N2SSc3 in Immm, No. 71 was studied in PET-OMAD-S (machine-learned potential), where its formation energy per atom equals -1.96 eV per atom.